Mo3Ir (Pm-3n): calculated and measured properties

Debye temperature. Calculations give 405.6 K with PBEsol, 370.9 K with PET-OMAD-S (machine-learned potential) and 405.5 K with r2SCAN. In the lab it is 452 K (A15).

Band gap. Calculations give 0.00 eV with revTPSS, 0.00 eV with AM05, 0.00 eV with BEEF-vdW, 0.00 eV with GAM, 0.00 eV with r2SCAN+SOC, 0.00 eV with PBE, 0.00 eV with TPSS, 0.00 eV with r2SCAN, 0.00 eV with HSEsol, 0.00 eV with r2SCAN-L, 0.00 eV with rMS-RPBEl, 0.00 eV with LDA, 0.00 eV with PBEsol and 0.00 eV with HSE06. In the lab it is 0 eV (a metal, no gap).

Lattice constant a. Calculations give 4.94 Å with PBEsol, 4.974 Å with r2SCAN and 4.991 Å with PBE. Experiment gives 4.973 Å (Cr3Si type (A15)) and 4.974 Å (A15).